Computed values

Within scalar-relativistic Hartree-Fock, an isolated pair of neutral Rh and Xe atoms (lowest electronic state found, head-on collision, by centre-of-mass energy) (remark: not checked against measurements) is found to have a turning-point distance for a collision energy of 1000 eV of 0.723 angstrom and a turning-point distance for a collision energy of 3000 eV of 0.521 angstrom.